First-principles data

Calculations on one adsorbed Re atom on an Cu(110) substrate with transition-state theory on r2SCAN+rVV10 (remark: this method missed its lab check on barriers; the adatom is metastable, as it's lower once it enters or rearranges the surface; functionals disagree on its spin; the prefactor is assumed, and may be tenfold off; only a scale, as the barrier is under 3 kT) yield a rate per path of exchange with a surface atom (250 °C) of 3.5e+11 s⁻¹ and a rate per path of exchange with a surface atom (400 °C) of 5.8e+11 s⁻¹.
Calculations on a single Co adatom on the Mo_0.75Zn_0.25 top layer of Mo(110) with transition-state theory on RPBE with r2SCAN+rVV10's prefactor (remark: not checked against measurements; the added element's arrangement is assumed; the prefactor is assumed, and may be tenfold off) yield a rate per path of exchange with a surface atom (25 °C) of 0.32 s⁻¹, a rate per path of exchange with a surface atom (100 °C) of 120 s⁻¹, a rate per path of exchange with a surface atom (250 °C) of 110000 s⁻¹ and a rate per path of exchange with a surface atom (400 °C) of 4.7e+06 s⁻¹.
With transition-state theory on r2SCAN+rVV10, we obtain for a single Ti adatom on Au(111) under 1.5% of biaxial compression (remark: not checked against measurements; the adatom is metastable, as it's lower once it enters or rearranges the surface; the prefactor is assumed, and may be tenfold off) a rate per path of exchange with a surface atom (25 °C) of 2e+06 s⁻¹, a rate per path of exchange with a surface atom (100 °C) of 3.4e+07 s⁻¹, a rate per path of exchange with a surface atom (250 °C) of 8.6e+08 s⁻¹ and a rate per path of exchange with a surface atom (400 °C) of 5.2e+09 s⁻¹.